Task: estimate the DFT-r2SCAN result for Hf3Fe2Pd2As4 (space group Pm).
Answer: spontaneous magnetization 0.25 T and DOS spin polarization at E_F -48 %

Q: What does DFT-r2SCAN give for hexagonal AlRhO2 (space group P63/mmc, #194)?
A: The spontaneous magnetization is 0.10 T and the DOS spin polarization at E_F is -58 %.

Q: What does r2SCAN+U give for orthorhombic Na2V3O5(PO4)2 (space group Pccn, #56)?
A: The spontaneous magnetization is 0.046 T.

Task: estimate the DFT-r2SCAN result for monoclinic Sc6IrZn3 (space group P21/m, #11).
Answer: spontaneous magnetization 0.038 T and DOS spin polarization at E_F 33 %

Q: What does r2SCAN+rVV10 give for orthorhombic La6SnS4 (space group Cmcm, #63)?
A: The spontaneous magnetization is 0.040 T and the DOS spin polarization at E_F is 5 %.

Q: What does DFT-r2SCAN give for Sc5Mg24 (space group I-43m)?
A: The spontaneous magnetization is 0.031 T and the DOS spin polarization at E_F is 23 %.

Task: estimate the DFT-r2SCAN result for orthorhombic Cr2CoIr5 (space group Amm2, #38).
Answer: spontaneous magnetization 0.087 T and DOS spin polarization at E_F 27 %

Q: What does r2SCAN+U give for CuOsF6 (space group P-31c)?
A: The spontaneous magnetization is 0.34 T.